Relaxed structures from a DFT study of these cases:
- the W-N pair (W on Ru's site and interstitial N) in Ru (P63/mmc); 96-site supercell
- W on Ru's site in Ru (P63/mmc); 96-site supercell
- interstitial N in Ru (P63/mmc); 96-site supercell

They can include metastable forms, forms that only their symmetry keeps from distorting, and reference structures, such as a clean host or a free molecule. Many lattices were held, and may come from another functional. Learned potentials proposed many of the starting structures, and made any amorphous part.

A supercell with W in place of Ru and interstitial N (1 N, 95 Ru and 1 W atoms), relaxed in r2SCAN:
97
Lattice="10.8325 0 0 -5.4162 9.3812 0 0 0 12.8055" pbc="T T T"
Ru 2.745 1.589 1.09
Ru 5.416 1.56 1.067
Ru 8.087 1.589 1.09
W 0 1.675 1.113
Ru -1.367 3.919 1.068
Ru 1.367 3.919 1.068
Ru 4.057 3.913 1.066
Ru 6.775 3.913 1.066
Ru 5.416 6.217 1.095
Ru -2.708 6.27 1.069
Ru 0 6.252 1.071
Ru 2.708 6.27 1.069
Ru -3.951 8.539 1.102
Ru 3.951 8.539 1.102
Ru -1.364 8.596 1.07
Ru 1.364 8.596 1.07
Ru 1.37 0.782 3.217
Ru 4.067 0.786 3.213
Ru 6.766 0.786 3.213
Ru 9.463 0.782 3.217
Ru 2.71 3.131 3.209
Ru 5.416 3.128 3.195
Ru 8.122 3.131 3.209
Ru 0 3.157 3.236
Ru -1.357 5.474 3.209
Ru 1.357 5.474 3.209
Ru 4.059 5.471 3.208
Ru 6.773 5.471 3.208
Ru -2.698 7.816 3.229
Ru 0 7.821 3.204
Ru 2.698 7.816 3.229
Ru 5.416 7.817 3.219
Ru 0 1.565 5.328
Ru 2.713 1.571 5.344
Ru 5.416 1.569 5.338
Ru 8.12 1.571 5.344
Ru -1.361 3.912 5.349
Ru 1.361 3.912 5.349
Ru 4.065 3.908 5.335
Ru 6.767 3.908 5.335
Ru -2.706 6.254 5.34
Ru 0 6.256 5.336
Ru 2.706 6.254 5.34
Ru 5.416 6.252 5.335
Ru -4.064 8.593 5.346
Ru -1.351 8.599 5.34
Ru 1.351 8.599 5.34
Ru 4.064 8.593 5.346
Ru 1.355 0.782 7.469
Ru 4.069 0.782 7.469
Ru 6.764 0.782 7.469
Ru 9.477 0.782 7.469
Ru 0 3.129 7.471
Ru 2.711 3.131 7.465
Ru 5.416 3.128 7.473
Ru 8.122 3.131 7.465
Ru -1.352 5.477 7.471
Ru 1.352 5.477 7.471
Ru 4.061 5.469 7.465
Ru 6.771 5.469 7.465
Ru -2.702 7.814 7.471
Ru 0 7.814 7.469
Ru 2.702 7.814 7.471
Ru 5.416 7.816 7.469
Ru 0 1.567 9.589
Ru 2.721 1.573 9.576
Ru 5.416 1.564 9.601
Ru 8.111 1.573 9.576
Ru -1.359 3.912 9.592
Ru 1.359 3.912 9.592
Ru 4.061 3.911 9.603
Ru 6.771 3.911 9.603
Ru 5.416 6.242 9.581
Ru -2.704 6.25 9.596
Ru 0 6.254 9.609
Ru 2.704 6.25 9.596
Ru -4.06 8.591 9.583
Ru -1.347 8.598 9.596
Ru 1.347 8.598 9.596
Ru 4.06 8.591 9.583
Ru 1.476 0.834 11.692
Ru 4.053 0.788 11.735
Ru 6.779 0.788 11.735
Ru 9.356 0.834 11.692
Ru 2.708 3.118 11.737
Ru 5.416 3.129 11.736
Ru 8.125 3.118 11.737
Ru 0 3.161 11.716
Ru -1.357 5.469 11.736
Ru 1.357 5.469 11.736
Ru 4.07 5.483 11.738
Ru 6.762 5.483 11.738
Ru 5.416 7.708 11.708
Ru -2.669 7.799 11.71
Ru 0 7.822 11.74
Ru 2.669 7.799 11.71
N 0 0.002 12.791

A supercell with W in place of Ru and interstitial N (1 N, 95 Ru and 1 W atoms), relaxed in r2SCAN:
97
Lattice="10.8325 0 0 -5.4162 9.3812 0 0 0 12.8055" pbc="T T T"
W 0.013 1.556 1.084
Ru 2.728 1.57 1.074
Ru 5.413 1.56 1.074
Ru 8.105 1.57 1.084
Ru -1.369 3.923 1.084
Ru 1.377 3.923 1.09
Ru 4.06 3.906 1.069
Ru 6.763 3.913 1.091
Ru -2.707 6.259 1.074
Ru 0.002 6.256 1.075
Ru 2.704 6.256 1.068
Ru 5.418 6.258 1.069
Ru -4.058 8.579 1.074
Ru -1.356 8.601 1.061
Ru 1.353 8.597 1.075
Ru 4.061 8.572 1.09
Ru 1.365 0.776 3.209
Ru 4.061 0.779 3.205
Ru 6.768 0.78 3.206
Ru 9.468 0.775 3.212
Ru 0.001 3.139 3.212
Ru 2.708 3.128 3.206
Ru 5.413 3.127 3.204
Ru 8.124 3.127 3.205
Ru -1.354 5.475 3.206
Ru 1.356 5.474 3.208
Ru 4.061 5.473 3.197
Ru 6.768 5.475 3.204
Ru -2.706 7.82 3.205
Ru -0.004 7.82 3.201
Ru 2.708 7.816 3.208
Ru 5.416 7.817 3.206
Ru 0.001 1.563 5.328
Ru 2.715 1.57 5.341
Ru 5.412 1.564 5.333
Ru 8.12 1.569 5.345
Ru -1.361 3.91 5.345
Ru 1.363 3.91 5.346
Ru 4.062 3.913 5.335
Ru 6.765 3.912 5.335
Ru -2.711 6.258 5.333
Ru 0.002 6.259 5.332
Ru 2.711 6.253 5.337
Ru 5.413 6.252 5.335
Ru -4.064 8.59 5.341
Ru -1.353 8.599 5.34
Ru 1.35 8.595 5.332
Ru 4.066 8.591 5.346
Ru 1.365 0.775 7.443
Ru 6.756 0.774 7.445
Ru 8.12 3.129 7.448
Ru -1.354 5.489 7.445
Ru 4.066 0.782 7.468
Ru 9.478 0.778 7.456
Ru 0.003 3.129 7.456
Ru 2.714 3.129 7.463
Ru 5.411 3.129 7.462
Ru 1.358 5.479 7.463
Ru 4.063 5.472 7.476
Ru 6.766 5.476 7.462
Ru -2.707 7.814 7.468
Ru 0.003 7.816 7.467
Ru 2.704 7.811 7.463
Ru 5.418 7.812 7.463
Ru 0.114 1.498 9.572
Ru 8.012 1.503 9.566
Ru 2.702 1.565 9.595
Ru 5.426 1.559 9.601
Ru 1.396 3.929 9.573
Ru 4.063 3.904 9.606
Ru 6.731 3.931 9.578
Ru -1.358 4.036 9.566
Ru -2.699 6.248 9.601
Ru -0.009 6.248 9.603
Ru 2.704 6.257 9.603
Ru 5.421 6.256 9.606
Ru -4.066 8.604 9.595
Ru -1.352 8.598 9.6
Ru 1.355 8.611 9.603
Ru 4.066 8.553 9.573
N 9.471 2.35 10.621
Ru 4.064 0.786 11.735
Ru 2.695 3.13 11.738
Ru 5.426 3.131 11.741
Ru 1.351 5.46 11.737
Ru 4.062 5.473 11.743
Ru 6.772 5.462 11.741
Ru -2.711 7.814 11.735
Ru 0.004 7.815 11.737
Ru 2.717 7.826 11.737
Ru 5.407 7.827 11.738
Ru 9.481 0.681 11.768
Ru 1.4 0.755 11.757
Ru 6.738 0.76 11.763
Ru 0.088 3.175 11.768
Ru 8.028 3.183 11.767
Ru -1.352 5.511 11.763

A supercell with W in place of Ru and interstitial N (1 N, 95 Ru and 1 W atoms), relaxed in r2SCAN:
97
Lattice="10.8325 0 0 -5.4162 9.3812 0 0 0 12.8055" pbc="T T T"
W 0.006 1.567 1.094
Ru 2.721 1.568 1.068
Ru 5.406 1.567 1.092
Ru 8.111 1.578 1.079
Ru -1.366 3.92 1.073
Ru 1.364 3.918 1.068
Ru 4.06 3.908 1.068
Ru 6.77 3.913 1.075
Ru -0.004 6.247 1.075
Ru 2.706 6.243 1.092
Ru -2.707 6.255 1.061
Ru 5.419 6.252 1.075
Ru -4.058 8.584 1.073
Ru -1.363 8.599 1.075
Ru 1.35 8.597 1.084
Ru 4.068 8.58 1.079
Ru 1.364 0.776 3.214
Ru 4.058 0.783 3.207
Ru 6.768 0.782 3.207
Ru 9.469 0.776 3.212
Ru -0.001 3.138 3.214
Ru 2.705 3.125 3.201
Ru 5.412 3.126 3.203
Ru 8.125 3.128 3.205
Ru -1.358 5.473 3.204
Ru 1.353 5.468 3.207
Ru 4.06 5.469 3.203
Ru 6.773 5.474 3.2
Ru -2.71 7.814 3.204
Ru -0.003 7.816 3.203
Ru 2.707 7.815 3.207
Ru 5.418 7.817 3.205
Ru 0.002 1.565 5.33
Ru 2.712 1.573 5.344
Ru 5.413 1.566 5.338
Ru 8.122 1.571 5.346
Ru -1.358 3.912 5.339
Ru 1.364 3.908 5.344
Ru 4.061 3.908 5.335
Ru 6.768 3.913 5.331
Ru 5.419 6.25 5.331
Ru -2.709 6.254 5.34
Ru -0.002 6.252 5.331
Ru 2.709 6.25 5.338
Ru -4.061 8.594 5.339
Ru -1.357 8.599 5.331
Ru 1.351 8.598 5.336
Ru 4.068 8.594 5.346
Ru 8.126 3.14 7.443
Ru -0.011 7.811 7.444
Ru 5.428 7.812 7.443
Ru 1.36 0.784 7.464
Ru 4.062 0.783 7.462
Ru 6.764 0.783 7.454
Ru 9.485 0.786 7.454
Ru 0.005 3.131 7.464
Ru 2.71 3.128 7.476
Ru 5.414 3.132 7.463
Ru -1.352 5.475 7.467
Ru 1.354 5.471 7.462
Ru 4.065 5.468 7.463
Ru 6.77 5.472 7.467
Ru -2.705 7.819 7.467
Ru 2.706 7.812 7.454
Ru 0.038 1.586 9.587
Ru 2.713 1.564 9.599
Ru 5.381 1.587 9.578
Ru 8.124 1.692 9.568
Ru -1.367 3.901 9.595
Ru 1.357 3.912 9.599
Ru 4.069 3.913 9.606
Ru 6.779 3.904 9.603
Ru 2.711 6.212 9.578
Ru -2.708 6.254 9.599
Ru 0 6.264 9.603
Ru 5.417 6.264 9.603
Ru 1.235 8.531 9.569
Ru 4.173 8.535 9.568
Ru -4.075 8.592 9.595
Ru -1.345 8.594 9.603
N 2.692 9.372 10.609
Ru 1.355 0.78 11.732
Ru 4.074 0.787 11.737
Ru -0.001 3.129 11.732
Ru 2.708 3.127 11.74
Ru 5.418 3.114 11.742
Ru -1.35 5.47 11.734
Ru 1.364 5.48 11.737
Ru 4.052 5.48 11.742
Ru 6.768 5.471 11.739
Ru -2.709 7.822 11.734
Ru 6.682 0.835 11.77
Ru 9.565 0.832 11.763
Ru 8.126 3.167 11.762
Ru 2.71 7.715 11.77
Ru -0.036 7.797 11.769
Ru 5.452 7.8 11.762

A supercell with W in place of Ru and interstitial N (1 N, 95 Ru and 1 W atoms), relaxed in r2SCAN:
97
Lattice="10.8325 0 0 -5.4162 9.3812 0 0 0 12.8055" pbc="T T T"
Ru 5.325 1.508 1.034
Ru 8.204 1.515 1.027
Ru -1.333 3.937 1.039
Ru 4.026 3.925 1.039
Ru 6.775 4.011 1.033
Ru 1.355 8.558 1.038
W -0.01 1.559 1.069
Ru 2.73 1.565 1.067
Ru 1.366 3.914 1.068
Ru -2.716 6.247 1.066
Ru 5.426 6.247 1.066
Ru -0.005 6.252 1.068
Ru 2.71 6.256 1.068
Ru -4.063 8.583 1.063
Ru -1.355 8.612 1.066
Ru 4.059 8.593 1.064
N 6.766 2.345 2.188
Ru 6.774 0.654 3.236
Ru 1.364 0.781 3.208
Ru 4.027 0.762 3.229
Ru 9.504 0.754 3.231
Ru -0.008 3.144 3.21
Ru 2.717 3.132 3.204
Ru 5.305 3.193 3.236
Ru 8.236 3.189 3.24
Ru -1.355 5.461 3.207
Ru 1.354 5.472 3.209
Ru 4.062 5.463 3.202
Ru 6.772 5.515 3.225
Ru -2.703 7.817 3.203
Ru 0.01 7.824 3.203
Ru 2.699 7.825 3.204
Ru 5.411 7.817 3.201
Ru 0.006 1.563 5.337
Ru 1.361 3.908 5.346
Ru -2.707 6.261 5.345
Ru -0.001 6.258 5.339
Ru 2.711 6.256 5.34
Ru 5.415 6.26 5.342
Ru -4.065 8.596 5.337
Ru -1.357 8.596 5.344
Ru 2.707 1.569 5.351
Ru 5.413 1.563 5.354
Ru 8.126 1.569 5.36
Ru -1.348 3.916 5.368
Ru 4.052 3.917 5.362
Ru 6.77 3.916 5.353
Ru 1.355 8.588 5.363
Ru 4.069 8.592 5.352
Ru 1.354 0.78 7.47
Ru 4.062 0.78 7.469
Ru 6.767 0.78 7.471
Ru 9.482 0.782 7.469
Ru 0.004 3.128 7.473
Ru 2.704 3.129 7.475
Ru 5.415 3.13 7.471
Ru 8.126 3.13 7.472
Ru -1.352 5.481 7.474
Ru 1.355 5.477 7.467
Ru 4.06 5.477 7.475
Ru 6.77 5.477 7.47
Ru -2.708 7.819 7.47
Ru -0.002 7.815 7.474
Ru 2.706 7.812 7.474
Ru 5.419 7.82 7.469
Ru 0.003 1.562 9.607
Ru 2.709 1.567 9.594
Ru 5.413 1.563 9.602
Ru 8.123 1.567 9.594
Ru -1.357 3.91 9.595
Ru 1.359 3.912 9.596
Ru 4.06 3.911 9.604
Ru 6.769 3.911 9.604
Ru -2.71 6.257 9.6
Ru 0.002 6.253 9.604
Ru 2.705 6.251 9.603
Ru 5.415 6.256 9.602
Ru -4.066 8.594 9.599
Ru -1.357 8.597 9.601
Ru 1.353 8.594 9.601
Ru 4.067 8.59 9.592
Ru 1.36 0.778 11.73
Ru 4.051 0.775 11.713
Ru 6.769 0.773 11.718
Ru 9.48 0.769 11.704
Ru 0.003 3.136 11.724
Ru 2.701 3.127 11.729
Ru 5.41 3.128 11.723
Ru 8.133 3.128 11.721
Ru -1.351 5.474 11.727
Ru 1.353 5.47 11.742
Ru 4.057 5.475 11.732
Ru 6.771 5.483 11.716
Ru -2.707 7.816 11.734
Ru -0.003 7.81 11.732
Ru 2.708 7.811 11.727
Ru 5.414 7.816 11.734
